Computed values

ordered Mg0.75Cd0.25Te (space group No. 215), chromium incorporated on the cadmium sublattice, alloy with ordered site occupancies / DD-RSH-CAM / d_NN(Cr–Te) at q = +1 2.70 angstrom / chromium displacement from the lattice site in the +1 charge state 0.12 angstrom / d_NN(Cr–Te) at q = 0 2.80 angstrom / chromium displacement from the lattice site in the 0 charge state 0.02 angstrom / d_NN(Cr–Te) at q = -1 2.82 angstrom / chromium displacement from the lattice site in the -1 charge state 0.03 angstrom